Computed values

Experiment gives CaSiO3 (phase not stated) a refractive index of 1.62. Experiment gives CaSiO3 (wollastonite, triclinic, P-1) a size of the birefringence of 0.014 (at 589 nm, natural mineral). CaSiO3 in P21/m was studied in r²SCAN, where its high-frequency relative permittivity equals 2.75, its phonon contribution to the static permittivity equals 5.12, its n equals 1.66, its double refraction equals 0.012, its below-gap reflectance equals 0.061 and its electronic dipole polarizability equals 5.76 Å³ per formula unit.
When MoO3 (Pnma) is measured, the electronic permittivity is 5.31 and the refractive index is 2.3. Within HSE06, beta′-molybdenum trioxide is found to have a high-frequency relative permittivity of 5.03, a n of 2.24, a double refraction of 0.416, a below-gap reflectance of 0.147 and an electronic dipole polarizability of 7.34 Å³ per formula unit.
Within r²SCAN, Au<sub>3</sub>P<sub>11</sub> in Cm, #8 is found to have a high-frequency relative permittivity of 13.9, a phonon contribution to the static permittivity of 0.47, a n of 3.73, a double refraction of 0.057, a below-gap reflectance of 0.333 and an electronic dipole polarizability of 53.7 Å³ per formula unit.
CuScTe<sub>2</sub> in R3m, #160 was studied in HSE06, where its high-frequency relative permittivity equals 10.3, its n equals 3.20, its double refraction equals 0.172, its below-gap reflectance equals 0.275 and its electronic dipole polarizability equals 18.8 Å³ per formula unit.
Within HSE06, SrS4O13 in C2/c is found to have a high-frequency relative permittivity of 2.41, a n of 1.55, a double refraction of 0.046, a below-gap reflectance of 0.047 and an electronic dipole polarizability of 18.6 Å³ per formula unit.
Li<sub>4</sub>MoO<sub>5</sub> in P-1, #2 was studied in r²SCAN, where its high-frequency relative permittivity equals 3.98, its phonon contribution to the static permittivity equals 16.5, its n equals 1.99, its double refraction equals 0.131, its below-gap reflectance equals 0.110 and its electronic dipole polarizability equals 10.5 Å³ per formula unit.
Within HSE06, Nb<sub>3</sub>SBr<sub>7</sub> in P3m1, #156 is found to have a high-frequency relative permittivity of 5.78, a n of 2.40, a double refraction of 0.427, a below-gap reflectance of 0.170 and an electronic dipole polarizability of 40.6 Å³ per formula unit.
Hf<sub>7</sub>TiO<sub>16</sub> in P-1, #2 was studied in r²SCAN, where its high-frequency relative permittivity equals 4.79, its phonon contribution to the static permittivity equals 15.6, its n equals 2.19, its double refraction equals 0.090, its below-gap reflectance equals 0.139 and its electronic dipole polarizability equals 36.2 Å³ per formula unit.
Within HSE06, BaAu2GeTe2S2 in C2 is found to have a high-frequency relative permittivity of 7.24, a n of 2.69, a double refraction of 0.326, a below-gap reflectance of 0.210 and an electronic dipole polarizability of 37.6 Å³ per formula unit.
Within HSE06, LiAlB<sub>2</sub>O<sub>5</sub> in C2/c, #15 is found to have a high-frequency relative permittivity of 2.30, a n of 1.52, a double refraction of 0.070, a below-gap reflectance of 0.042 and an electronic dipole polarizability of 7.26 Å³ per formula unit.
Within r²SCAN, NaNiIO<sub>6</sub> in P312, #149 is found to have a high-frequency relative permittivity of 4.84, a phonon contribution to the static permittivity of 3.63, a n of 2.20, a double refraction of 0.784, a below-gap reflectance of 0.141 and an electronic dipole polarizability of 14.7 Å³ per formula unit.
Cs<sub>3</sub>BS<sub>3</sub> in P2<sub>1</sub>/c, #14 was studied in HSE06, where its high-frequency relative permittivity equals 3.37, its n equals 1.83, its double refraction equals 0.051, its below-gap reflectance equals 0.087 and its electronic dipole polarizability equals 23.9 Å³ per formula unit.
In the lab, K3B6O10Br (R3m) shows a size of the birefringence of 0.046 (single crystal, at 1064 nm). Within r²SCAN, K<sub>3</sub>B<sub>6</sub>O<sub>10</sub>Br in R3m, #160 is found to have a high-frequency relative permittivity of 2.49, a phonon contribution to the static permittivity of 2.56, a n of 1.58, a double refraction of 0.046, a below-gap reflectance of 0.050 and an electronic dipole polarizability of 20.7 Å³ per formula unit.
Within HSE06, InTa<sub>7</sub>O<sub>19</sub> in P-6c2, #188 is found to have a high-frequency relative permittivity of 4.79, a n of 2.19, a double refraction of 0.018, a below-gap reflectance of 0.139 and an electronic dipole polarizability of 44.3 Å³ per formula unit.
Within r2SCAN and r2SCAN+rVV10, BaAg<sub>2</sub>SiSe<sub>2</sub>S<sub>2</sub> in C2, #5 is found to have a high-frequency relative permittivity of 6.17, a phonon contribution to the static permittivity of 5.10, a n of 2.48, a double refraction of 0.192, a below-gap reflectance of 0.181 and an electronic dipole polarizability of 29.3 Å³ per formula unit.
potassium disulfide in P-62m, #189 was studied in HSE06, where its high-frequency relative permittivity equals 2.94, its n equals 1.71, its double refraction equals 0.219, its below-gap reflectance equals 0.069 and its electronic dipole polarizability equals 11.2 Å³ per formula unit.
Within HSE06, CrPSe<sub>4</sub> in C2/m, #12 is found to have a high-frequency relative permittivity of 7.88, a n of 2.81, a double refraction of 0.775, a below-gap reflectance of 0.225 and an electronic dipole polarizability of 23.4 Å³ per formula unit.
Within r2SCAN and HSE06, Cu<sub>2</sub>UO<sub>2</sub>(PO<sub>4</sub>)<sub>2</sub> in C2/m, #12 is found to have a high-frequency relative permittivity of 3.14, a phonon contribution to the static permittivity of 4.07, a n of 1.77, a double refraction of 0.099, a below-gap reflectance of 0.078 and an electronic dipole polarizability of 19.5 Å³ per formula unit.
Measurements on Gd2Mo3O12 (phase not stated) find a refractive index of 1.9342 (at 457.9 nm, greatest principal value). Within r2SCAN and HSE06, β-gadolinium molybdate in P-42<sub>1</sub>m, #113 is found to have a high-frequency relative permittivity of 3.13, a phonon contribution to the static permittivity of 5.24, a n of 1.77, a double refraction of 0.046, a below-gap reflectance of 0.077 and an electronic dipole polarizability of 29.3 Å³ per formula unit.
L21 Fe<sub>2</sub>VAl was studied in r²SCAN, where its high-frequency relative permittivity equals 33.2, its phonon contribution to the static permittivity equals 38.9, its n equals 5.77, its double refraction equals 0.000, its below-gap reflectance equals 0.496 and its electronic dipole polarizability equals 9.88 Å³ per formula unit.
Within r2SCAN and r2SCAN+rVV10, Ba2CaTe3 in P-3m1 is found to have a high-frequency relative permittivity of 5.64, a phonon contribution to the static permittivity of 5.72, a n of 2.37, a double refraction of 0.015, a below-gap reflectance of 0.166 and an electronic dipole polarizability of 34.1 Å³ per formula unit.
Within r2SCAN and r2SCAN+rVV10, Hg<sub>3</sub>Te<sub>2</sub>Br<sub>2</sub> in I2<sub>1</sub>3, #199 is found to have a high-frequency relative permittivity of 6.80, a phonon contribution to the static permittivity of 11.6, a n of 2.61, a double refraction of 0.000, a below-gap reflectance of 0.199 and an electronic dipole polarizability of 34.5 Å³ per formula unit.
LiCa<sub>2</sub>SiN<sub>3</sub> in P2<sub>1</sub>/c, #14 was studied in r²SCAN, where its high-frequency relative permittivity equals 4.75, its phonon contribution to the static permittivity equals 10.4, its n equals 2.18, its double refraction equals 0.031, its below-gap reflectance equals 0.138 and its electronic dipole polarizability equals 11.7 Å³ per formula unit.
hexagonal Na3P in P63/mmc was studied in r²SCAN, where its high-frequency relative permittivity equals 6.41, its phonon contribution to the static permittivity equals 5.90, its n equals 2.53, its double refraction equals 0.032, its below-gap reflectance equals 0.188 and its electronic dipole polarizability equals 14.2 Å³ per formula unit.
RuO(SO4) in C2/c was studied in HSE06, where its high-frequency relative permittivity equals 9.14, its n equals 3.02, its double refraction equals 2.596, its below-gap reflectance equals 0.253 and its electronic dipole polarizability equals 14.0 Å³ per formula unit.
CuMnVO4 in Cmcm was studied in HSE06, where its high-frequency relative permittivity equals 5.20, its n equals 2.28, its double refraction equals 0.287, its below-gap reflectance equals 0.152 and its electronic dipole polarizability equals 11.3 Å³ per formula unit.
Within HSE06, cesium tetrabromocadmate in P2<sub>1</sub>/c, #14 is found to have a high-frequency relative permittivity of 2.84, a n of 1.69, a double refraction of 0.031, a below-gap reflectance of 0.065 and an electronic dipole polarizability of 24.9 Å³ per formula unit.
Within r²SCAN, SmMoO<sub>4</sub>Cl in C2/m, #12 is found to have a high-frequency relative permittivity of 3.46, a phonon contribution to the static permittivity of 5.23, a n of 1.86, a double refraction of 0.110, a below-gap reflectance of 0.090 and an electronic dipole polarizability of 13.6 Å³ per formula unit.
Within r²SCAN, YAl<sub>2</sub>N<sub>3</sub> in Cmc2<sub>1</sub>, #36 is found to have a high-frequency relative permittivity of 5.05, a phonon contribution to the static permittivity of 7.68, a n of 2.25, a double refraction of 0.028, a below-gap reflectance of 0.148 and an electronic dipole polarizability of 10.2 Å³ per formula unit.
triclinic potassium gadolinium molybdate was studied in HSE06, where its high-frequency relative permittivity equals 3.43, its n equals 1.85, its double refraction equals 0.089, its below-gap reflectance equals 0.089 and its electronic dipole polarizability equals 18.5 Å³ per formula unit.
Within HSE06, GdVO<sub>3</sub> in P-1, #2 is found to have a high-frequency relative permittivity of 4.45, a n of 2.11, a double refraction of 0.111, a below-gap reflectance of 0.127 and an electronic dipole polarizability of 8.02 Å³ per formula unit.
Within HSE06, Ba<sub>2</sub>FeUO<sub>6</sub> in Fm-3m, #225 is found to have a high-frequency relative permittivity of 4.63, a n of 2.15, a double refraction of 0.000, a below-gap reflectance of 0.133 and an electronic dipole polarizability of 19.2 Å³ per formula unit.